Relaxed structures from a DFT study of Ba on Hf's site in HfZrO4 (P21)

They can include metastable forms and reference structures, such as a clean host or a free molecule. Learned potentials proposed many of the starting structures, and made any amorphous part.

A periodic cell (BaHf31O128Zr32, charge -1, atomic moments summing to 0.9 μB), relaxed in r2SCAN:
192
Lattice="10.1016 -10.1551 -0.0009 -10.1016 -10.1551 0.0009 -10.097 0 -10.5312" pbc="T T T"
Hf -13.968 -15.251 -10.364
Hf -8.939 -15.208 -10.361
Hf -13.994 -10.153 -10.36
Hf -3.882 -10.167 -10.364
Hf -8.926 -10.147 -10.361
Hf -8.915 -5.081 -10.356
Hf -13.959 -5.032 -10.35
O -7.914 -6.929 -9.857
O -7.885 -17.033 -9.84
O -12.965 -11.951 -9.835
O -7.912 -11.956 -9.834
O -2.884 -11.984 -9.841
O -12.95 -6.853 -9.837
O -2.851 -6.879 -9.827
O -7.854 -2.245 -9.756
O -10.297 -13.926 -9.328
O -5.245 -13.94 -9.331
O -10.294 -8.883 -9.338
O -5.253 -8.883 -9.335
O -15.272 -8.807 -9.312
O -10.319 -3.855 -9.332
O -5.236 -3.824 -9.328
O -15.36 -11.402 -9.156
O -0.353 -8.757 -9.173
O -10.258 -16.43 -9.14
O -5.212 -16.445 -9.116
O -0.256 -11.524 -9.083
O -10.29 -11.409 -9.136
O -5.255 -11.417 -9.123
O -10.293 -6.366 -9.14
O -5.228 -6.357 -9.127
O -12.993 -14.52 -8.61
O -7.941 -14.51 -8.609
O -2.89 -14.519 -8.603
O -7.949 -9.463 -8.597
O -2.94 -9.502 -8.581
O -12.983 -9.447 -8.612
O -8.013 -4.563 -8.525
O -7.808 -19.42 -8.408
Zr -13.979 -12.682 -8.072
Zr -8.922 -12.672 -8.067
Zr -3.864 -12.665 -8.064
Zr -13.957 -7.594 -8.06
Zr -8.912 -7.596 -8.077
Zr -3.851 -7.628 -8.067
Zr -8.922 -2.579 -8.066
Zr -8.933 -17.735 -8.039
Zr -1.145 -10.137 -7.762
Zr -11.286 -15.212 -7.739
Zr -6.243 -15.2 -7.709
Zr -16.306 -10.123 -7.691
Zr -11.282 -10.136 -7.743
Zr -6.231 -10.139 -7.735
Zr -11.274 -5.074 -7.744
Zr -6.235 -5.096 -7.732
O -12.256 -11.992 -7.203
O -7.209 -11.981 -7.182
O -2.182 -11.983 -7.164
O -7.177 -6.959 -7.194
O -12.234 -6.918 -7.203
O -2.153 -6.9 -7.191
O -7.217 -1.801 -7.171
O -7.218 -16.992 -7.14
O -9.922 -13.952 -6.667
O -4.868 -13.949 -6.665
O -9.914 -8.881 -6.7
O -4.866 -8.879 -6.668
O -9.929 -3.816 -6.653
O -4.875 -3.802 -6.674
O -14.945 -8.862 -6.642
O 0.224 -8.874 -6.613
O -9.914 -16.481 -6.458
O -4.84 -16.487 -6.47
O -14.933 -11.425 -6.466
O -9.892 -11.414 -6.487
O -4.855 -11.412 -6.473
O 0.193 -11.411 -6.461
O -9.89 -6.345 -6.47
O -4.848 -6.341 -6.465
O -7.261 -14.462 -5.954
O -2.198 -14.497 -5.971
O -12.3 -9.421 -5.969
O -2.185 -9.393 -5.98
O -7.255 -4.333 -5.962
O -2.209 -4.326 -5.966
O -7.239 -9.419 -5.933
O 2.905 -9.428 -5.869
Hf -11.286 -12.678 -5.453
Hf -6.236 -2.526 -5.451
Hf -6.224 -17.759 -5.423
Hf -6.217 -12.69 -5.444
Hf -1.166 -12.683 -5.449
Hf -11.271 -7.614 -5.448
Hf -6.218 -7.611 -5.443
Hf -1.154 -7.612 -5.443
Hf -8.929 -15.225 -5.087
Hf -3.866 -15.232 -5.101
Hf -8.932 -10.152 -5.113
Hf -3.837 -10.155 -5.133
Hf -13.989 -10.14 -5.093
Hf 1.182 -10.149 -5.095
Hf -8.938 -5.063 -5.102
Hf -3.885 -5.057 -5.106
O -2.847 -17.035 -4.575
O 2.19 -11.97 -4.563
O -2.829 -11.941 -4.562
O -7.897 -6.868 -4.577
O -2.845 -6.869 -4.578
O 2.199 -6.865 -4.553
O -2.854 -1.786 -4.566
O -7.869 -11.922 -4.532
O -5.244 -13.967 -4.072
O -0.2 -13.948 -4.063
O -10.264 -8.876 -4.143
O -5.229 -8.894 -4.087
O -0.205 -8.873 -4.05
O -5.27 -3.81 -4.078
O -0.206 -3.794 -4.064
O 4.847 -8.871 -4.045
O -5.225 -16.502 -3.87
O -0.201 -16.486 -3.874
O -5.193 -11.458 -3.908
O -10.305 -11.413 -3.942
O -0.18 -11.41 -3.864
O 4.852 -11.414 -3.876
O -5.235 -6.346 -3.87
O -0.182 -6.337 -3.864
O -2.912 -19.577 -3.36
O -2.884 -14.526 -3.352
O -2.893 -9.437 -3.358
O -7.949 -14.522 -3.339
O 2.137 -14.539 -3.335
O 2.126 -9.463 -3.312
O -2.906 -4.383 -3.343
O -7.961 -9.456 -3.249
Zr -3.872 -17.751 -2.791
Zr -8.958 -12.678 -2.812
Zr -3.836 -12.703 -2.803
Zr 1.173 -12.676 -2.801
Zr -8.936 -7.566 -2.824
Zr -3.832 -7.574 -2.842
Zr 1.176 -7.611 -2.788
Zr -3.907 -2.532 -2.805
Zr -6.175 -10.2 -2.6
Zr -6.242 -15.246 -2.481
Zr -1.184 -15.214 -2.452
Zr -11.332 -10.174 -2.519
Zr -1.178 -10.139 -2.47
Zr 3.858 -10.141 -2.467
Zr -6.25 -5.062 -2.475
Zr -1.177 -5.07 -2.466
O -2.205 -16.993 -1.903
O -2.135 -11.993 -1.935
O 2.881 -11.999 -1.928
O -7.258 -11.932 -1.869
O -7.205 -6.902 -1.903
O -2.143 -6.917 -1.934
O 2.905 -6.946 -1.946
O -2.292 -1.813 -1.897
O -10.14 -8.748 -1.602
O -4.859 -13.984 -1.42
O 0.181 -13.943 -1.39
O -4.759 -8.891 -1.421
O 0.174 -8.884 -1.395
O 5.23 -8.884 -1.405
O 0.207 -3.856 -1.393
O -4.882 -3.794 -1.404
O 0.017 -1.403 -1.401
O -4.815 -11.437 -1.261
O -4.864 -16.506 -1.199
O 0.203 -16.471 -1.199
O 0.196 -11.409 -1.201
O 5.199 -11.411 -1.195
O 0.196 -6.36 -1.196
O -4.817 -6.305 -1.214
O -2.208 -14.467 -0.694
O 2.859 -14.506 -0.695
O -6.664 -9.358 -0.749
O -2.207 -9.423 -0.699
O 2.851 -9.427 -0.694
O 7.877 -9.42 -0.688
O 2.897 -4.432 -0.705
O -2.198 -4.341 -0.712
Hf -1.182 -17.782 -0.173
Hf -6.19 -12.756 -0.201
Hf -1.176 -12.673 -0.167
Hf 3.866 -12.688 -0.166
Hf -1.176 -7.615 -0.161
Hf 3.878 -7.623 -0.174
Hf -1.189 -2.547 -0.17
Hf -6.149 -7.461 -0.119
Ba -8.743 -10.134 -0.002

A periodic cell (BaHf31O128Zr32, charge +1, atomic moments summing to 0.9 μB), relaxed in r2SCAN:
192
Lattice="10.1016 -10.1551 -0.0009 -10.1016 -10.1551 0.0009 -10.097 0 -10.5312" pbc="T T T"
Hf -13.956 -15.285 -10.378
Hf -8.936 -15.216 -10.365
Hf -8.928 -10.15 -10.36
Hf -3.88 -10.164 -10.371
Hf -8.911 -5.093 -10.358
Hf -13.935 -5.024 -10.365
Hf -13.974 -10.235 -10.345
O -7.919 -6.939 -9.862
O -7.906 -17.125 -9.818
O -12.945 -11.981 -9.842
O -7.905 -11.961 -9.829
O -2.858 -11.968 -9.849
O -12.971 -6.876 -9.847
O -2.845 -6.896 -9.83
O -7.789 -2.185 -9.736
O -10.284 -13.934 -9.327
O -5.233 -13.947 -9.333
O -15.409 -8.875 -9.33
O -10.323 -8.892 -9.344
O -5.254 -8.895 -9.344
O -5.211 -3.856 -9.331
O -10.296 -3.839 -9.338
O -15.315 -11.458 -9.151
O -0.28 -8.767 -9.186
O -10.301 -6.367 -9.152
O -5.217 -16.452 -9.123
O -10.256 -16.429 -9.126
O -0.191 -11.49 -9.111
O -10.286 -11.418 -9.137
O -5.252 -11.423 -9.138
O -5.227 -6.377 -9.132
O -12.98 -14.547 -8.617
O -7.94 -14.533 -8.612
O -2.88 -14.523 -8.616
O -13.03 -9.471 -8.616
O -7.956 -9.465 -8.605
O -2.919 -9.493 -8.598
O -7.995 -4.553 -8.545
O -7.862 -19.524 -8.184
Zr -13.94 -12.745 -8.058
Zr -8.917 -12.678 -8.072
Zr -3.844 -12.664 -8.086
Zr -13.955 -7.606 -8.073
Zr -8.911 -7.598 -8.085
Zr -3.851 -7.635 -8.068
Zr -8.893 -2.566 -8.077
Zr -8.972 -17.698 -7.991
Zr -1.128 -10.145 -7.791
Zr -11.26 -5.065 -7.756
Zr -11.279 -15.208 -7.728
Zr -6.237 -15.192 -7.714
Zr -16.186 -10.203 -7.692
Zr -11.286 -10.141 -7.749
Zr -6.233 -10.142 -7.742
Zr -6.231 -5.113 -7.732
O -12.235 -12.005 -7.214
O -7.217 -11.986 -7.156
O -2.159 -11.992 -7.187
O -7.187 -6.962 -7.192
O -12.258 -6.919 -7.219
O -2.152 -6.894 -7.184
O -7.172 -1.833 -7.163
O -7.216 -16.991 -7.147
O -9.909 -13.953 -6.659
O -4.853 -13.951 -6.67
O -9.921 -8.879 -6.701
O -4.871 -8.891 -6.673
O -9.909 -3.817 -6.662
O -4.866 -3.817 -6.668
O -14.947 -8.868 -6.643
O 0.2 -8.859 -6.593
O -9.914 -16.478 -6.455
O -4.84 -16.482 -6.482
O -14.909 -11.436 -6.459
O -9.877 -11.414 -6.48
O -4.836 -11.414 -6.514
O 0.202 -11.414 -6.474
O -4.849 -6.356 -6.462
O -9.901 -6.345 -6.482
O -2.185 -14.506 -5.979
O -7.261 -14.449 -5.961
O -12.3 -9.426 -5.988
O -2.18 -9.392 -5.99
O 2.846 -9.409 -5.97
O -7.245 -4.346 -5.957
O -2.212 -4.322 -5.967
O -7.251 -9.416 -5.935
Hf -11.28 -12.681 -5.454
Hf -6.169 -12.715 -5.486
Hf -1.157 -12.697 -5.465
Hf -11.285 -7.601 -5.461
Hf -6.195 -17.711 -5.429
Hf -6.221 -7.625 -5.436
Hf -1.17 -7.611 -5.44
Hf -6.238 -2.547 -5.437
Hf -3.818 -10.16 -5.151
Hf -8.924 -15.226 -5.08
Hf -3.848 -15.239 -5.104
Hf 1.103 -10.165 -5.075
Hf -13.968 -10.146 -5.077
Hf -8.977 -10.099 -5.129
Hf -8.938 -5.061 -5.113
Hf -3.894 -5.062 -5.11
O -2.86 -17.05 -4.584
O -2.781 -11.936 -4.562
O 2.202 -11.943 -4.56
O -7.904 -6.867 -4.575
O -2.867 -6.881 -4.57
O 2.21 -6.852 -4.559
O -2.835 -1.784 -4.567
O -7.684 -11.743 -4.384
O -5.238 -13.997 -4.077
O -0.189 -13.938 -4.062
O -10.32 -8.861 -4.134
O -5.249 -8.941 -4.077
O 4.811 -8.897 -4.087
O -5.257 -3.821 -4.069
O -0.203 -3.793 -4.061
O -5.104 -11.533 -4
O -0.231 -8.876 -4.036
O -5.224 -16.52 -3.88
O -0.211 -16.467 -3.884
O -10.259 -11.415 -3.942
O -0.173 -11.401 -3.866
O 4.865 -11.427 -3.87
O -5.249 -6.368 -3.869
O -0.181 -6.337 -3.869
O -2.921 -19.593 -3.351
O -7.939 -14.487 -3.356
O -2.87 -14.54 -3.36
O -2.904 -9.432 -3.361
O 2.152 -9.448 -3.383
O 2.144 -14.526 -3.341
O -8.044 -9.399 -3.265
O -2.902 -4.388 -3.349
Zr -6.405 -10.498 -2.903
Zr -3.84 -7.596 -2.881
Zr -3.862 -17.763 -2.789
Zr -9.007 -12.699 -2.794
Zr -3.798 -12.726 -2.799
Zr 1.183 -12.677 -2.806
Zr 1.175 -7.612 -2.796
Zr -8.951 -7.523 -2.823
Zr -3.878 -2.533 -2.797
Zr -6.241 -15.257 -2.493
Zr -11.304 -10.152 -2.497
Zr 3.863 -10.158 -2.477
Zr -1.192 -10.14 -2.467
Zr -6.244 -5.051 -2.478
Zr -1.191 -5.075 -2.462
Zr -1.175 -15.21 -2.447
O -2.202 -17.003 -1.909
O -2.121 -11.992 -1.928
O 2.891 -12.008 -1.924
O -7.244 -6.851 -1.861
O -2.164 -6.917 -1.942
O 2.893 -6.941 -1.95
O -2.222 -1.825 -1.917
O -7.308 -11.984 -1.808
O -10.09 -8.749 -1.565
O -4.844 -14.015 -1.435
O 0.204 -13.945 -1.381
O -10.009 -11.485 -1.354
O 0.158 -8.887 -1.402
O 5.22 -8.894 -1.421
O -4.872 -3.793 -1.403
O 0.202 -3.834 -1.393
O -4.844 -11.455 -1.306
O -4.841 -8.907 -1.283
O -4.866 -16.527 -1.209
O 0.185 -16.463 -1.189
O 0.202 -11.407 -1.206
O 5.222 -11.416 -1.205
O -6.28 -9.235 -1.172
O 0.187 -6.356 -1.206
O -4.81 -6.304 -1.233
O -2.201 -14.469 -0.701
O 2.878 -14.525 -0.673
O -2.273 -9.399 -0.728
O 2.834 -9.432 -0.723
O 7.884 -9.418 -0.703
O 2.898 -4.438 -0.712
O -2.183 -4.33 -0.712
Hf -1.166 -17.798 -0.164
Hf -6.155 -12.805 -0.196
Hf -1.146 -12.688 -0.17
Hf 3.882 -12.689 -0.165
Hf -1.184 -7.612 -0.176
Hf 3.874 -7.635 -0.183
Hf -1.144 -2.509 -0.162
Hf -6.144 -7.386 -0.107
Ba -8.544 -10.051 -0.006

A periodic cell (BaHf31O128Zr32, charge +3, atomic moments summing to 0.9 μB), relaxed in r2SCAN with forces of up to 0.10 eV/Å left:
192
Lattice="10.1016 -10.1551 -0.0009 -10.1016 -10.1551 0.0009 -10.097 0 -10.5312" pbc="T T T"
Hf -11.602 -2.882 -10.496
Hf -13.952 -15.276 -10.374
Hf -8.943 -15.231 -10.379
Hf -3.946 -10.118 -10.358
Hf -14.027 -5.084 -10.358
Hf -8.901 -5.097 -10.363
Hf -13.951 -10.25 -10.34
Hf -8.941 -10.155 -10.347
O -7.928 -6.909 -9.855
O -7.909 -17.147 -9.808
O -12.925 -11.99 -9.83
O -7.92 -11.972 -9.826
O -2.958 -11.877 -9.811
O -12.98 -6.872 -9.834
O -2.848 -6.877 -9.821
O -7.734 -2.079 -9.668
O -15.443 -8.906 -9.359
O -5.226 -13.952 -9.304
O -10.289 -13.95 -9.348
O -10.338 -8.892 -9.334
O -5.295 -8.875 -9.325
O -5.224 -3.854 -9.338
O -10.221 -3.845 -9.305
O -0.294 -8.787 -9.187
O -10.307 -6.362 -9.157
O -5.215 -16.467 -9.113
O -10.255 -16.443 -9.134
O -15.275 -11.466 -9.124
O -10.276 -11.425 -9.085
O -5.317 -11.405 -9.118
O -0.118 -11.444 -9.079
O -5.235 -6.367 -9.132
O -2.698 -14.301 -8.847
O -12.99 -14.545 -8.624
O -7.946 -14.536 -8.624
O -13.032 -9.475 -8.609
O -7.973 -9.453 -8.601
O -2.945 -9.449 -8.601
O -7.944 -4.526 -8.569
O -7.85 -19.511 -8.151
Zr -8.917 -12.699 -8.062
Zr -3.891 -12.613 -8.067
Zr -13.942 -7.636 -8.063
Zr -8.93 -7.611 -8.072
Zr -3.877 -7.617 -8.055
Zr -8.982 -17.709 -7.989
Zr -13.933 -12.751 -8.047
Zr -8.777 -2.608 -8.033
Zr -11.289 -15.226 -7.759
Zr -6.253 -15.197 -7.708
Zr -16.185 -10.218 -7.696
Zr -11.288 -10.152 -7.718
Zr -6.274 -10.123 -7.716
Zr -1.193 -10.062 -7.741
Zr -11.234 -5.063 -7.74
Zr -6.212 -5.123 -7.716
O -12.249 -12 -7.177
O -2.165 -11.933 -7.208
O -7.204 -6.96 -7.179
O -12.284 -6.864 -7.216
O -2.164 -6.896 -7.181
O -7.246 -16.969 -7.133
O -7.246 -11.971 -7.134
O -7.133 -1.835 -7.123
O -9.925 -13.976 -6.696
O -4.843 -13.96 -6.688
O -14.966 -8.877 -6.655
O -9.928 -8.897 -6.682
O -4.892 -8.889 -6.661
O -9.903 -3.828 -6.658
O -4.867 -3.822 -6.652
O 0.18 -8.855 -6.584
O -9.934 -16.49 -6.473
O -4.854 -16.491 -6.483
O -4.849 -11.41 -6.51
O 0.209 -11.414 -6.529
O -4.863 -6.361 -6.453
O -9.911 -6.349 -6.486
O -14.894 -11.444 -6.426
O -9.926 -11.441 -6.332
O -2.219 -14.471 -6.048
O -7.266 -14.428 -5.985
O -12.339 -9.377 -6.002
O -2.2 -9.364 -5.992
O 2.839 -9.414 -5.969
O -7.256 -4.328 -5.96
O -2.23 -4.31 -5.991
O -7.282 -9.421 -5.9
Hf -6.159 -12.717 -5.49
Hf -1.156 -12.687 -5.489
Hf -11.289 -7.608 -5.455
Hf -6.2 -17.722 -5.434
Hf -11.31 -12.739 -5.431
Hf -6.243 -7.633 -5.417
Hf -1.175 -7.6 -5.426
Hf -6.222 -2.55 -5.395
Hf -8.912 -15.264 -5.152
Hf -3.846 -15.248 -5.119
Hf -3.826 -10.162 -5.14
Hf 1.094 -10.169 -5.08
Hf -13.98 -10.135 -5.087
Hf -8.938 -5.066 -5.102
Hf -3.906 -5.067 -5.11
Hf -8.977 -10.126 -5.043
O -2.862 -17.04 -4.581
O -2.777 -11.941 -4.576
O -7.918 -6.861 -4.553
O 2.207 -6.873 -4.57
O -2.858 -6.845 -4.566
O 2.212 -11.925 -4.549
O -2.734 -1.689 -4.469
O -7.639 -11.766 -4.356
O -5.241 -14.011 -4.087
O -0.199 -13.939 -4.074
O -5.243 -8.95 -4.071
O -10.361 -8.893 -4.123
O 4.812 -8.905 -4.097
O -0.147 -3.819 -4.113
O -5.086 -11.54 -3.992
O -0.23 -8.878 -4.036
O -5.23 -3.813 -4.039
O -5.226 -16.529 -3.881
O -0.22 -16.48 -3.885
O -0.174 -11.404 -3.881
O -5.254 -6.366 -3.864
O -0.169 -6.349 -3.895
O 4.905 -11.436 -3.848
O -10.109 -11.418 -3.591
O -2.931 -19.56 -3.35
O -7.902 -14.541 -3.414
O -2.866 -14.537 -3.385
O 2.149 -14.505 -3.351
O -2.887 -9.434 -3.382
O 2.152 -9.444 -3.389
O -2.856 -4.323 -3.402
O -8.013 -9.363 -3.25
Zr -6.397 -10.505 -2.908
Zr -3.835 -7.608 -2.885
Zr -3.874 -17.75 -2.776
Zr -8.869 -12.877 -2.791
Zr -3.78 -12.736 -2.805
Zr 1.175 -12.676 -2.809
Zr 1.181 -7.617 -2.8
Zr -8.982 -7.544 -2.813
Zr -3.845 -2.528 -2.771
Zr -6.193 -15.274 -2.489
Zr -1.181 -15.218 -2.453
Zr -11.432 -10.153 -2.466
Zr 3.848 -10.17 -2.48
Zr -1.189 -10.127 -2.462
Zr -6.262 -5.052 -2.475
Zr -1.181 -5.094 -2.535
O -2.139 -6.963 -1.979
O -2.217 -16.991 -1.909
O -2.139 -11.972 -1.921
O 2.891 -12.013 -1.915
O 2.88 -6.911 -1.938
O -7.298 -6.826 -1.841
O -2.106 -1.878 -1.818
O -7.439 -11.862 -1.722
O -10.11 -8.848 -1.55
O -4.851 -14.012 -1.434
O 0.21 -13.966 -1.392
O 0.168 -8.87 -1.393
O 5.174 -8.882 -1.431
O -4.862 -3.797 -1.388
O 0.091 -3.718 -1.4
O -4.903 -11.461 -1.3
O -6.171 -9.128 -1.299
O -4.711 -8.923 -1.287
O -4.883 -16.517 -1.203
O 0.161 -16.504 -1.185
O 0.195 -11.409 -1.2
O 5.235 -11.415 -1.202
O -4.841 -6.321 -1.245
O 0.19 -6.306 -1.229
O -2.285 -4.526 -0.833
O 2.819 -4.329 -0.787
O -2.211 -14.454 -0.72
O 2.891 -14.529 -0.659
O -2.245 -9.407 -0.714
O 2.817 -9.434 -0.72
O 7.786 -9.356 -0.727
Hf -1.193 -17.818 -0.158
Hf -6.159 -12.787 -0.179
Hf -1.143 -12.694 -0.17
Hf 3.869 -12.685 -0.157
Hf -1.183 -7.603 -0.185
Hf 3.847 -7.636 -0.179
Hf -6.16 -7.392 -0.107
Ba -8.408 -9.944 -0.007
O -0.24 -1.288 -0.015

A periodic cell (BaHf15O64Zr16, charge +4), relaxed in r2SCAN with forces of up to 0.42 eV/Å left:
96
Lattice="-0.0046 0 10.5321 10.0993 0 5.2652 -0.0023 10.1551 5.266" pbc="T T T"
Zr 1.046 2.691 2.612
O 2.258 0.792 2.846
O 2.843 3.311 3.394
O 5.152 1.267 3.871
O 0.217 6.621 3.937
O 0.068 1.329 3.966
O 0.151 3.944 4.085
O 2.627 0.759 4.298
O 2.857 5.801 4.534
Hf 3.882 2.591 5.11
Hf 6.272 0.023 5.419
Hf 0.946 0.036 5.473
Hf 1.199 5.133 5.478
O 2.184 3.317 5.948
O 7.228 3.242 5.961
O 2.355 8 6.166
O 4.775 1.174 6.386
O 4.897 6.273 6.479
O 9.851 1.366 6.651
O 4.847 3.742 6.68
O 2.093 0.867 6.991
O 7.213 0.756 7.114
O 7.241 5.764 7.159
O 2.099 5.637 7.272
Zr 1.183 2.64 7.657
Zr 6.287 2.554 7.702
Zr 6.298 7.5 7.747
Zr 1.204 7.571 7.772
Zr 8.927 0.012 8.015
Zr 4.128 9.987 8.043
Zr 3.857 5.06 8.069
Zr 8.944 5.185 8.086
O 7.912 3.344 8.604
O 2.768 3.358 8.728
O 8.078 8.184 8.669
O 2.954 8.31 8.695
O 0.215 1.297 9.083
O 5.26 6.327 9.146
O 3.753 1.035 9.158
O 5.23 1.241 9.175
O 0.187 6.277 9.175
O 5.245 3.828 9.321
O 5.391 8.848 9.275
O 0.204 8.876 9.321
O 0.124 3.689 9.354
O 7.707 0.858 9.742
O 2.858 5.807 9.881
O 7.922 5.797 9.879
Hf 3.944 7.54 10.323
Hf 8.824 2.595 10.36
Hf 3.892 2.74 10.43
Hf 8.869 7.548 10.542
Hf 1.137 4.984 10.655
Hf 6.24 5.069 10.726
Ba 1.731 0.144 10.786
O 2.136 3.123 11.299
O 7.183 3.281 11.282
O 7.283 8.418 11.293
O 2.435 8.599 11.402
O 4.482 1.111 11.615
O 9.665 1.212 11.738
O 4.86 6.292 11.764
O 9.901 6.296 11.804
O 4.971 8.77 11.801
O 9.868 3.788 11.913
O 4.851 3.777 11.965
O 9.925 8.81 11.952
O 6.869 0.74 12.409
O 2.156 5.767 12.405
O 7.252 5.821 12.439
Zr 3.634 9.81 12.843
Zr 1.235 7.498 12.899
Zr 6.267 7.589 13.032
Zr 6.224 2.58 13.068
Zr 8.902 5.046 13.359
Zr 3.862 5.057 13.354
O 7.854 3.306 13.927
O 7.893 8.376 13.961
O 2.676 8.412 14.05
O 0.163 9.976 14.188
O 5.253 6.292 14.4
O 5.169 8.843 14.497
O 5.208 3.797 14.62
O 7.856 0.75 14.933
O 7.861 5.874 15.094
Hf 3.921 7.506 15.616
Hf 8.947 7.587 15.597
Hf 8.88 2.425 15.668
Hf 6.135 10.094 15.885
Hf 6.241 5.034 15.951
O 7.46 8.58 16.68
O 9.921 6.328 16.989
O 9.994 8.795 17.141
O 9.889 3.883 17.231
O 4.974 8.753 17.152
Zr 8.554 9.958 18.267

A periodic cell (BaHf15O64Zr16, charge +4), relaxed in HSE06 with forces of up to 0.13 eV/Å left:
96
Lattice="-0.0046 0 10.5321 10.0993 0 5.2652 -0.0023 10.1551 5.266" pbc="T T T"
Zr 1.037 2.672 2.587
O 2.283 0.83 2.851
O 2.792 3.376 3.403
O 5.129 1.243 3.822
O 0.098 6.463 3.839
O 0.084 1.328 3.945
O 0.13 3.902 4.035
O 2.607 0.784 4.263
Hf 3.857 2.58 5.087
Hf 6.24 0.014 5.417
Hf 1.202 5.102 5.417
Hf 0.96 0.003 5.514
O 7.242 3.282 5.938
O 2.178 3.327 5.963
O 2.481 8.26 6.265
O 4.762 1.174 6.377
O 4.901 6.275 6.436
O 9.824 1.389 6.641
O 4.85 3.75 6.636
O 2.112 0.875 7.025
O 7.301 5.831 7.032
O 7.179 0.775 7.138
O 2.202 5.747 7.171
Zr 6.273 2.555 7.643
Zr 1.108 2.604 7.681
Zr 6.379 7.538 7.739
Zr 1.314 7.556 7.775
Zr 3.878 5.049 8.024
Zr 8.933 5.116 7.973
Zr 4.093 9.945 8.028
Zr 8.867 0.11 8.076
O 7.919 3.269 8.534
O 2.742 3.346 8.699
O 8.026 8.309 8.698
O 2.913 8.337 8.769
O 0.038 1.264 8.953
O 0.208 6.284 9.107
O 5.246 6.326 9.088
O 3.848 1.01 9.169
O 5.263 1.232 9.179
O 0.115 3.773 9.296
O 5.232 3.813 9.266
O 5.336 8.843 9.298
O 0.164 8.871 9.378
O 7.785 5.685 9.638
O 7.768 0.837 9.757
O 2.882 5.799 9.815
Hf 8.832 2.595 10.343
Hf 3.953 7.529 10.337
Hf 3.909 2.723 10.408
Hf 8.628 7.289 10.547
Ba 1.688 0.264 10.624
Hf 1.17 5.014 10.605
O 9.907 8.889 10.649
Hf 6.182 5.028 10.681
O 2.141 3.088 11.281
O 7.165 3.284 11.259
O 7.255 8.475 11.328
O 2.432 8.574 11.433
O 4.612 1.129 11.648
O 9.711 1.253 11.709
O 4.901 6.269 11.764
O 10.001 6.339 11.757
O 4.952 8.749 11.843
O 9.869 3.816 11.888
O 4.847 3.767 11.955
O 10.032 8.903 12.077
O 7.439 6.014 12.177
O 2.207 5.772 12.346
O 7.067 0.725 12.427
Zr 3.616 9.798 12.847
Zr 6.222 2.526 13.044
Zr 1.238 7.435 12.976
Zr 6.281 7.614 13.031
Zr 8.749 0.026 13.278
Zr 3.868 5.055 13.34
Zr 8.939 5.077 13.302
O 7.824 3.369 13.861
O 7.886 8.439 13.913
O 2.581 8.522 14.085
O 5.247 6.284 14.349
O 5.161 8.832 14.514
O 5.185 3.782 14.578
O 7.836 5.906 14.931
O 7.791 0.838 14.987
O 2.783 5.932 14.972
Hf 8.923 2.467 15.62
Hf 3.918 7.546 15.637
Hf 8.904 7.563 15.561
Hf 6.234 5.048 15.896
Hf 6.204 10.069 15.926
O 7.416 8.455 16.584
O 9.968 6.371 16.923
O 9.925 3.885 17.165
O 5.044 8.765 17.203
O 10.08 8.912 17.449

A periodic cell (BaHf15O64Zr16, charge +3, net moment 1 μB), relaxed in HSE06 with forces of up to 0.11 eV/Å left:
96
Lattice="-0.0046 0 10.5321 10.0993 0 5.2652 -0.0023 10.1551 5.266" pbc="T T T"
O 2.218 0.801 2.441
Zr 1.085 2.611 2.556
O 2.82 3.345 3.384
O 5.174 1.27 3.839
O 0.105 6.46 3.834
O 0.121 1.318 3.933
O 0.148 3.885 4.031
O 2.78 0.732 4.534
Hf 3.848 2.562 5.088
Hf 6.236 0.018 5.416
Hf 1.193 5.091 5.419
Hf 1.034 0.024 5.48
O 7.238 3.291 5.94
O 2.159 3.291 5.961
O 2.383 8.154 6.184
O 4.786 1.197 6.423
O 4.897 6.303 6.456
O 9.792 1.38 6.618
O 4.849 3.77 6.642
O 7.177 0.763 7.149
O 7.283 5.838 7.068
O 2.066 0.82 7.176
O 2.173 5.704 7.2
Zr 6.267 2.554 7.637
Zr 1.107 2.607 7.689
Zr 6.321 7.583 7.731
Zr 1.299 7.559 7.761
Zr 3.869 5.053 8.034
Zr 8.932 5.094 7.971
Zr 8.88 0.114 8.077
Zr 3.991 10.066 8.085
O 7.927 3.245 8.529
O 2.764 3.334 8.687
O 2.905 8.32 8.735
O 8.008 8.306 8.685
O 0.003 1.289 8.953
O 0.2 6.3 9.113
O 5.257 6.336 9.102
O 3.882 1.011 9.2
O 5.296 1.237 9.195
O 0.124 3.784 9.294
O 5.237 3.821 9.269
O 5.309 8.865 9.299
O 0.17 8.885 9.378
O 7.814 5.647 9.664
O 7.793 0.814 9.773
O 2.89 5.796 9.829
Hf 8.852 2.59 10.34
Hf 3.949 7.55 10.328
Hf 3.918 2.739 10.418
Hf 8.623 7.283 10.537
Ba 1.672 0.237 10.552
Hf 1.17 5.015 10.613
O 9.87 8.9 10.62
Hf 6.183 5.04 10.689
O 2.15 3.128 11.249
O 7.172 3.282 11.247
O 7.235 8.457 11.311
O 2.427 8.554 11.436
O 4.694 1.206 11.677
O 9.756 1.261 11.694
O 4.894 6.291 11.771
O 9.986 6.332 11.754
O 4.947 8.764 11.836
O 9.86 3.82 11.891
O 4.858 3.799 11.953
O 9.993 8.895 12.049
O 7.424 6.009 12.196
O 7.105 0.735 12.426
O 2.198 5.768 12.365
Zr 3.628 9.801 12.87
Zr 6.221 2.54 13.033
Zr 1.224 7.44 12.951
Zr 6.276 7.626 13.03
Zr 8.759 0.028 13.273
Zr 8.936 5.085 13.311
Zr 3.871 5.061 13.353
O 7.832 3.373 13.857
O 7.902 8.423 13.902
O 2.61 8.469 14.068
O 5.251 6.302 14.361
O 5.165 8.849 14.508
O 5.197 3.797 14.577
O 7.792 0.83 14.995
O 2.816 5.874 15.009
O 7.845 5.904 14.958
Hf 8.92 2.472 15.619
Hf 3.916 7.549 15.641
Hf 8.907 7.588 15.575
Hf 6.233 5.061 15.914
Hf 6.194 10.088 15.953
O 7.358 8.434 16.568
O 9.957 6.361 16.922
O 9.936 3.87 17.165
O 4.952 8.827 17.209
O 10.058 8.901 17.412
